Compound	Space group	Method	Directionally averaged hole effective mass (harmonic mean) [m_e]
Pb2SnTiO6	P4/mmm	r2SCAN	0.516